Calculated properties

compound & symmetry & case & theory & remark & result \\
\hline
α-quartz SiO2 & P3_221, #154 & sulfur dopant on an oxygen site (S_{O}), total magnetization (μB): 1 for q = +1, 0 for q = 0 & HSE06 hybrid DFT & - & (1+/0) CTL above the VBM 1.57 eV; (1+/0) CTL below the CBM 6.26 eV \\
β-Ga2O3 & C2/m, #12 & phosphorus dopant on an oxygen site (P_{O}), charge 0, spin 1/2, on the O site with 3 Ga at a mean 1.91 Å, about Cs symmetry, nucleus: Ga with 6 O at 1.94 to 2.08 Å, 4.51 Å from the atom with the most spin, mean of 2 alike & PBEsol on HSE06 geometries & this charge is never the stable one & nuclear quadrupole coupling constant (NQCC) of gallium-69 10.9 MHz; Voronoi atomic spin population ρ 0.004 electrons \\
β-Si3N4(0001) with surface densities of 6.0 nm⁻² for NH2 and 6.0 nm⁻² for NH & - & band of the Si-C stretch of CH3 bonded to Si (mixed with the rock of CH3 bonded to Si; bend of NH bonded to two Si; one mode per cell) at the reacting site after the step N-H* + SiMe3Cl → N-SiMe3* + HCl, 1.5 nm² per periodic cell & DFT (PBEsol) & not checked against measurements; the product may have lower forms; less sure, as it couples to atoms that were held; rough, from few k-points & IIR per cell (in-plane, x + y) 89 km/mol \\
the gas-phase dissociative ionization e⁻ + Sr(O2CH)2 → Sr(O2CH) + O2CH⁺ (rearranged) + 2 e⁻ & - & - & CCSD(T)//ωB97X-D3(BJ) & not checked against measurements & minimum energy thermochemically required for the reaction at 0 K 13.16 eV \\
titanium substituting for silicon at the (211) twin boundary in C11b WSi2 & - & area per solute atom of 0.85 nm² & DFT (PBEsol) & not checked against measurements & min E_seg vs. substitutional solute in bulk WSi2 (E_seg < 0: segregation favored) -2.31 eV \\
porous organosilicate glass (SiCOH) with a CH3:Si ratio of 2:3 (Si27C18O45H54 model) & - & reaction Si-O + HCl → Si-Cl + H-O of one molecule with one Si-O bond, one site picked for a low-lying TS, d(Si–O) = 1.64 Å, ∠Si–O–Si = 133°, attacked Si bound to 3 O + 1 C, leaving O to 2 Si & r2SCAN on r2SCAN+rVV10 geometries & not checked against measurements; the glass is a bond-switching model & relative energy ΔE of the reactant complex (free gas + empty glass = 0) -0.26 eV \\
hafnium zirconium oxide (HfZrO4) & Pc, #7 & vacancy–nitrogen complex (Va_{O}–N_{O}), polar orthorhombic phase, Hf and Zr in alternate (001) planes, charge 0, spin 1/2, on the O site with 1 Hf and 2 Zr at a mean 2.11 Å and the O site with 2 Hf and 2 Zr at a mean 2.19 Å, about C1 symmetry, nucleus: O with 2 Zr at 2.06 to 2.13 Å and 1 Hf at 2.14 Å, 2.13 Å from the atom with the most spin & r2SCAN on HSE06 geometries & - & ¹⁷O quadrupole coupling constant 0.92 MHz; Voronoi atomic spin population ρ 0.044 electrons \\
fluorine incorporated in place of oxygen in the amorphous In2O3 network & - & oxygen position formerly bound to four indium atoms at 2.10, 2.18, 2.21 and 2.22 Å, Fermi level at the bottom of the conduction band, relative to half a molecule each of F2 and O2 & HISS & a learned potential made the glass; not checked against measurements; one site in one model & defect formation energy, q = +1 -0.92 eV \\
InGaZnO4 in the amorphous state & - & O atom (bonded to 1 In, 1 Ga and 1 Zn; 3.22 Å from the defect) at interstitial H (charge +1; as a hydroxyl; nearest metals Zn at 2.4 Å, Ga at 2.5 Å, In at 2.8 Å, In at 2.9 Å and Zn at 2.9 Å) & r2SCAN meta-GGA & not checked against measurements; a learned potential made the glass; includes a lasting rearrangement of the glass; without the cell's charged background, about 0.2 eV higher per unit of positive charge; with the core hole its sign may differ & ΔEB(O 1s, initial state) with respect to the pristine-film O average 0.03 eV; initial-state oxygen 1s core-electron binding energy minus that of the same atom without the defect 0.15 eV \\
amorphous Ta2O5 with 4.7 OH per nm² & - & reaction O-H* + Hf(NMe2)4 → O-Hf(NMe2)3* + HNMe2 (Hf(NMe2)4 = tetrakis(dimethylamido)hafnium) at a full inhibitor layer of acetylacetone (enol) (bound by Hacac + OH* → C5H7O2* + H2O; 3.1 per nm²), 1.27 nm² cell, gas at 10 Pa & transition-state theory on optB88-vdW//r2SCAN+rVV10 & not checked against measurements; from a constrained structure, not a true saddle; one patch of a glass that a learned potential made; the separated products may be too high; the slab has a lower form; with estimated vibrations & log10 of the net rate per site in s⁻¹ at 150 °C, ignoring competing reactions -2.1; log10 of the net rate per site in s⁻¹ at 250 °C, ignoring competing reactions -3.0; log10 of the net rate per site in s⁻¹ at 350 °C, ignoring competing reactions -3.6 \\
gas-phase reaction of Pt(CH3)2 with CH3OH giving the oxidative-addition product PtH(CH3O)(CH3)2 & - & - & transition-state theory with Eckart tunneling on PW6B95-D3(BJ)//ωB97X-D3(BJ) & the same calculation in ωB97M-V missed its lab check on rates; may be far slower at low pressure & log₁₀ of the second-order rate constant (cm³ molecule⁻¹ s⁻¹) in the infinite-pressure limit at 100 °C -24.8; log₁₀ of the second-order rate constant (cm³ molecule⁻¹ s⁻¹) in the infinite-pressure limit at 200 °C -22.5; log₁₀ of the second-order rate constant (cm³ molecule⁻¹ s⁻¹) in the infinite-pressure limit at 300 °C -21.0; log₁₀ of the second-order rate constant (cm³ molecule⁻¹ s⁻¹) in the infinite-pressure limit at 400 °C -19.9 \\
baddeleyite-type HfO2 & - & iridium dopant on a hafnium site (Ir_{Hf}), spin magnetic moments of 1 and 0 μB in charge states -4 and -5, respectively, metastable in charge state -5 & HSE06 + one-dimensional multiphonon theory & one charge is never the lowest (negative U); an unsure charge correction; the repulsion is overstated; depends on where the coupling is taken; such values missed their lab check badly, and real capture can be far faster & direct MPE electron capture cross section at 300 K (initial charge -4) 1.7e-24 cm²; direct MPE electron capture cross section at 450 K (initial charge -4) 4.9e-23 cm²; electron capture coefficient Cn at 300 K by direct multiphonon capture, initial charge state -4 1.6e-17 cm³/s \\
the reaction CH3NC(CH3)NCH* + O* → CH3NC(CH3)NC* + OH* on Rh(111) & - & - & optB88-vdW//rev-vdW-DF2 & the same calculation in rev-vdW-DF2 missed its lab check & E_act vs. separately adsorbed reactants 1.53 eV \\
lanthanum thallium carbide (La3TlC) & Pm-3m, #221 & r²SCAN geometry & HSE06 + Boltzmann transport with a constant mean free path & the same calculation in r2SCAN missed its lab check & apparent carrier density 1/(e·abs(⟨RH⟩)) at 295 K 0.870 ×10²² cm⁻³; Hall mobility per nm of mean free path at 295 K 1.45 cm²/(V s) \\
Ti_Hf in the TiN(111)/m-HfO2(001)/TiN(111) stack & - & 2.8 Å off the electrode's outermost plane at interface 1, site: 6 O, 6.3×10¹³ per cm² & LAK & one site in one model; only its sign was checked against measurements & electron barrier shift (positive for an increase in effective work function) 0.14 eV \\
the reaction Ru(tmm)(CO)2* → Ru(CO)2* + tmm* on Ru(10-11) & - & tmm: trimethylenemethane & harmonic transition-state theory on r2SCAN+rVV10//rev-vdW-DF2 & the same calculation in rev-vdW-DF2 missed its lab check on barriers & log₁₀ of the forward rate constant kf (s⁻¹) at 200 °C 5.5; log₁₀ of the forward rate constant kf (s⁻¹) at 300 °C 7.1; log₁₀ of the forward rate constant kf (s⁻¹) at 400 °C 8.2; log10(k_rev/s⁻¹) at 300 °C, per site at unit coverages 2.1 \\
AlCl3 adsorbed on amorphous Al2O3 with 7.2 F per nm² & - & coverage 0.90 per nm², intact & RPBE-D3//r2SCAN+rVV10 & not checked against measurements; one small patch, and a learned potential made the glass; counts from the monomer, though the vapour can be largely dimers; the surface is metastable, as it has a lower form; a bond of the surface opens & adsorption energy, negative when adsorption is favourable -1.67 eV \\
β-SiC & - & sodium dopant on a silicon site (Na_{Si}) & DD-RSH-CAM & - & zero-phonon line for hole capture in charge state -1 1.84 eV; Franck–Condon shift for hole capture at charge -1 0.35 eV; average vibrational quantum for hole capture by a center of charge -1 76 meV; lower bound on the Huang–Rhys factor S for hole capture in charge state -1 4.6; classical barrier for nonradiative hole capture in charge state -1 1.58 eV; PL peak position for radiative hole capture by the -1 charge state 1.49 eV \\
gas-phase reaction InCl2(NMe2) → InHCl2 + MeN=CH2 & - & - & transition-state theory on CCSD(T)//PBE0-D3(BJ) & not checked against measurements & log10 of the HPL rate constant k∞ in s⁻¹ at 200 °C -5.1; log10 of the HPL rate constant k∞ in s⁻¹ at 300 °C -1.8; log10 of the HPL rate constant k∞ in s⁻¹ at 400 °C 0.5 \\
amorphous SiCN:H with a hydrogen content of 39 at.% (simulation cell Si36N22C28H54) & - & reaction Si-N + HBr → Si-Br + H-N of one molecule with one Si-N bond, 3 typical bonds, averaged & r2SCAN+rVV10 & barely checked against measurements; the glass is a bond-switching model; probably about 0.2 eV too low, to judge by coupled cluster on molecules; many such bonds gave no path & reaction barrier measured from the free molecule and the empty glass 0.50 eV \\
molybdenum nitride (Mo2N) & I4_1/amd, #141 & gold diffusion by exchange with a vacancy, substitutional on the Mo site, paired with V_Mo & r2SCAN meta-GGA & - & Bader charge on Au in the most stable configuration -0.49 e; magnetic moment of Au in the lowest-energy state 0.0 Bohr magnetons; defect-induced volume change upon relaxation, lowest-energy state 0.3 Å3; closest Au-N contact in the lowest-energy structure 2.61 Å; closest Au-Mo contact in the lowest-energy structure 2.65 Å \\
gas-phase dissociative electron attachment e⁻ + MnMe(CO)2 → Mn(CO)2 + CH3⁻ & - & - & ωB97M-V//ωB97X-D3(BJ) & not checked against measurements & minimum energy thermochemically required for the reaction at 0 K 2.40 eV \\
gaseous Mg(NH2)2 & - & name: diamidomagnesium & binary-encounter-Bethe (BEB) theory on Hartree-Fock orbitals with an ωB97M-V threshold & not checked against measurements & 70 eV total electron ionisation (EI) cross-section 8.54 Å²; 100 eV total electron ionisation (EI) cross-section 8.17 Å²; 200 eV total electron ionisation (EI) cross-section 6.35 Å²; 500 eV total electron ionisation (EI) cross-section 3.67 Å²; 1000 eV total electron ionisation (EI) cross-section 2.21 Å² \\
cubic Y2O3 & - & interstitial carbon (C_{i}), chemical potentials referenced to the elemental phases & HSE06 hybrid DFT & a lower state may be missing; not checked against measurements & E_f(q = -1, EF = E_VBM) 8.88 eV; E_f(q = -2, EF = E_VBM) 13.62 eV \\
a-GaZnO (Ga:Zn = 5:1) & - & O atom (bonded to 2 Ga and 1 Zn; 3.56 Å from the defect) at an O vacancy holding one H (charge -1; as H on metal; the missing O was bonded to 3 Ga; nearest metals Ga at 1.3 Å, Ga at 2.0 Å, Ga at 2.4 Å, Ga at 3.0 Å and Ga at 3.5 Å) & r2SCAN meta-GGA & not checked against measurements; a learned potential made the glass; metals trap two of the electrons, and in HSE06 such forms are almost never as stable as charge +1; without the cell's charged background, about 0.2 eV higher per unit of positive charge; with the core hole its sign may differ & ΔEB(O 1s, initial state) with respect to the pristine-film O average -0.30 eV; initial-state oxygen 1s core-electron binding energy minus that of the same atom without the defect -0.35 eV \\
interstitial H near the a-HfO2/a-SiO2 interface & - & depth of 0.5 Å in amorphous SiO2 from interface 2, 1 O neighbor(s) in charge state +1, 1 Si neighbor(s) in charge state -1, EF = E_VBM of a-HfO2, referenced to molecular H2 & r2SCAN meta-GGA & one site in one model; the H stays a proton, with its electrons on the stack's own atoms; not checked against measurements & formation energy (q = 0) 2.11 eV \\
oxidative addition reaction Rh(acac)(g) + HCl(g) → RhH(acac)Cl(g) & - & acac: acetylacetonate & ωB97X-D3(BJ) & - & net atomic charge of Rh in the product from Hirshfeld population analysis 0.46 e \\
the gas-phase abstraction Ni(acac)2 + Cl → Ni(CH3C(O)CHC(CH2)O)(acac) + HCl & - & acac: acetylacetonate & ωB97X-D3(BJ) & - & Cl–H internuclear separation for the new bond in the second-listed product 1.28 Å; Cl-H Mayer BO (bond formed, product 2) 0.99; q(Cl) (Hirshfeld, second product) -0.13 e \\
OH adsorbed on the Ir (111) facet & - & - & optB88-vdW//rev-vdW-DF2 & the same calculation in rev-vdW-DF2 missed its lab check & ΔEf [H2O(g)/H2(g) reference] 0.18 eV \\
bare GaAs(110) surface & - & surface Ga atom (bonded to 3 As, and to Cl of the adsorbate; 0.2 Å below the adsorbate-free surface's top heavy atom) beside reacted SiH2Cl2 (split into ClH2Si (on As) and Cl (on Ga)), adsorbate coverage of 0.74 per nm² & PBEsol ΔSCF on r2SCAN+rVV10 geometries & its lab check passed, but had no case like this; other products may be lower & Ga 2p3/2 core-level shift with respect to the substrate line 0.16 eV \\
e + HfCl(OH) → Cl + Hf(OH)+ + 2e (dissociative ionization, gas phase) & - & - & ωB97M-V//ωB97X-D3(BJ) & not checked against measurements; the spin-orbit correction may lower a closed shell slightly too much; spin-contaminated & minimum energy thermochemically required for the reaction at 0 K 11.62 eV \\
NiAl intermetallic & Pm-3m, #221 & free-standing (111) nanofilm (thickness 0.74 nm), 9 atomic layers, Al-terminated on both sides, T = 300 K, transport along [1-21] & RPBE on rescaled r2SCAN geometries & not checked against measurements & ballistic conductance per unit width 9.83 G₀/nm; Sharvin conductance per unit cross section GSh/A 1.01 ×10¹⁵ S/m²; area-normalized ballistic conductance relative to bulk 0.992; conductivity ratio σ/σ_bulk assuming equal, constant relaxation times 0.800 \\